Computed values

Na2UO4 (space group Pbam), +3% shear strain between [100] and [010]
functional: GGA-PBEsol
remark: without LO-TO splitting
highest-frequency Γ mode without LO–TO splitting: 748 cm⁻¹

PbH3Cl (space group Cmc21)
functional: DD-RSH-CAM
computed lowest direct band-gap energy E_dir: 6.484 eV

Ba3MoO6 (space group C2/m)
functional: r²SCAN
computed band gap E_g: 2.35 eV

La2YSnSb (space group Pmc2_1)
functional: GGA-PBEsol
density of electronic states g(E) within roughly 0.2 eV on either side of the Fermi level: 0.412 states/eV per atom

Ga4PBi3 (space group R3m)
functional: PET-MAD-S 1.6 (machine-learned potential)
elastic stiffness coefficient c44: 25.98 GPa
Poisson's ratio from the Hill-averaged bulk and shear moduli: 0.257
aggregate compressional wave velocity V_P: 3.543 km s⁻¹
speed of sound (shear waves, polycrystal): 2.026 km s⁻¹
elastic Debye temperature θ_D: 218.0 K

TiW2S2Se4 (space group P3m1)
functional: rMS-RPBEl
optical reflectance for 589 nm light: 35.13 %
589 nm refractive index: 3.795
extinction coefficient at 589 nm: 0.639
193 nm refractive index: 1.653
extinction coefficient at 193 nm: 2.147

C2F3N (space group P2_1/c), at 1.5 gigapascals
functional: MACE-MPA-0+D3(BJ) (machine-learned potential)
average volume per atom: 12.8 Å³ per atom

InAl4N2P3 (space group R3m), biaxially strained by -1% in the (0001) plane
functional: SevenNet-0+D3(BJ) (machine-learned potential)
average volume per atom: 16.7 Å³ per atom